With r²SCAN+rVV10, we obtain for CeNaP2Se6 (space group P21/c) a Vzz(Na) of 0.42 ×10²¹ V/m², an electric field gradient asymmetry η at the sodium nucleus of 0.70, an absolute value of eQV_zz/h at the sodium nucleus of 1.05 MHz and a max. NQR freq. (Na) of 0.567 MHz.
With r²SCAN+U, we obtain for TlMgCrF6 (space group Ima2) an average electron effective mass of 2.70 m_0.